formula  symmetry  case  observed  functional  result
monoclinic barium molybdate(VI) (BaMoO₄)  C2/c  Ge-for-Mo substitution (Ge(Mo)), 1 in every 4 substituted  undoped BaMoO4 (scheelite, I41/a): optical gap = 4.5 eV (powder, ball-milled 5 h at 500 rpm, crystallite size 24 nm, UV-Vis absorption)  HSE06  calculated max. energy gap near EF 3.259 eV; calculated highest occupied to lowest unoccupied eigenvalue gap 1.833 eV; cell spin magnetic moment 2 μ_B; largest local magnetic moment (spin contribution) 0.635 μ_B
tetragonal Cs₂ThBr₅I  I4mm  -  -  Hartree-Fock  calculated max. energy gap near EF 10.82 eV; calculated highest occupied to lowest unoccupied eigenvalue gap 10.82 eV
orthorhombic Cd₄SSe₂Te  Amm2  neutral Te-on-S antisite defect (Te(S)), supercell size: 32 atoms  -  HSE06  calculated max. energy gap near EF 1.190 eV; calculated highest occupied to lowest unoccupied eigenvalue gap 1.190 eV
Ga3Al5PAs7  Pm  neutral As vacancy (site 7 of 7), 32-atom cell  -  HSE06  calculated max. energy gap near EF 0.783 eV; calculated highest occupied to lowest unoccupied eigenvalue gap 0.000 eV